DFT results

tetragonal Ti2PtSi2 [No. 127], (100) face, 12.4 Å thick film | MGGAC | calculated band gap 0.00 eV
rhombohedral Mg3Zr2 [No. 166] | r2SCAN+SOC | calculated band gap 0.00 eV